{"compound": "bare CoSi2(111), ending in a Si-Co-Si trilayer", "system": "surface Co atom (bonded to 7 Si, and to Br of the adsorbate; 0.5 Å below the adsorbate-free surface's top heavy atom) beside reacted HBr (split into Br (on Co and Si) and H (on Co)), coverage 0.91 per nm²", "method": "r²SCAN ΔSCF on r²SCAN+rVV10 geometries", "remark": "its lab check passed, but had no case like this; its calibration, in a metal, may not carry over; other products may be lower", "cobalt 2p3/2 electron binding energy below the Fermi level after calibration against a single experimental peak [eV]": 778.21}